Formula & Symmetry & Functional & Result \\
\hline
Rb$_4$U$_3$Se$_{10}$ & No. 139 & r2SCAN+rVV10 & occupation n_4p per Rb atom 6.0; DOS-weighted average of E − E$_F$ over occupied Rb 4p states -10.39 eV; occupation n_6d per U atom 2.8; occupation n_5f per U atom 2.9; DOS-weighted average of E − E$_F$ over occupied U 5f states -0.88 eV; occupation n_4p per Se atom 4.4 \\
Y$_2$Mn$_2$Cu$_{15}$ & No. 166 & r²SCAN & occupation n_4d per Y atom 2.2; DOS-weighted average of E − E$_F$ over occupied Y 4d states -2.72 eV; occupation n_3d per Mn atom 5.6; DOS-weighted average of E − E$_F$ over occupied Mn 3d states -3.45 eV; occupation n_3d per Cu atom 9.8; DOS-weighted average of E − E$_F$ over occupied Cu 3d states -3.23 eV \\
FeInGaO4 & Imma & r2SCAN+U & occupation n_4s per Ga atom 0.5; normalized first moment of the occupied Ga 4s projected density of states about the VBM -7.18 eV; occupation n_4p per Ga atom 0.8; normalized first moment of the occupied Ga 4p projected density of states about the VBM -5.02 eV; occupation n_2p per O atom 5.0; normalized first moment of the occupied O 2p projected density of states about the VBM -3.99 eV \\
YRu$_4$B$_4$ & No. 142 & r²SCAN & occupation n_4d per Y atom 1.9; DOS-weighted average of E − E$_F$ over occupied Y 4d states -2.89 eV; occupation n_4d per Ru atom 7.2; DOS-weighted average of E − E$_F$ over occupied Ru 4d states -2.82 eV; occupation n_2p per B atom 2.4; DOS-weighted average of E − E$_F$ over occupied B 2p states -4.22 eV \\
V$_6$ZnAl$_5$ & No. 71 & r²SCAN & occupation n_3d per V atom 4.0; DOS-weighted average of E − E$_F$ over occupied V 3d states -1.96 eV; occupation n_3d per Zn atom 9.9; DOS-weighted average of E − E$_F$ over occupied Zn 3d states -7.91 eV; occupation n_3p per Al atom 2.5; DOS-weighted average of E − E$_F$ over occupied Al 3p states -3.82 eV \\
Ba$_2$MgWN$_4$ & No. 59 & r²SCAN & occupation n_5p per Ba atom 6.0; normalized first moment of the occupied Ba 5p projected density of states about the VBM -12.17 eV; occupation n_5d per W atom 3.7; normalized first moment of the occupied W 5d projected density of states about the VBM -3.50 eV; occupation n_2p per N atom 4.5; normalized first moment of the occupied N 2p projected density of states about the VBM -2.14 eV \\
RbAgMnCl$_4$ & No. 11 & r2SCAN+U+rVV10 & occupation n_3p per Cl atom 5.7; normalized first moment of the occupied Cl 3p projected density of states about the VBM -2.42 eV \\
La$_2$BeGa$_2$O$_7$ & No. 113 & r²SCAN & occupation n_4p per Ga atom 0.7; normalized first moment of the occupied Ga 4p projected density of states about the VBM -2.84 eV; occupation n_2p per O atom 4.9; normalized first moment of the occupied O 2p projected density of states about the VBM -1.74 eV \\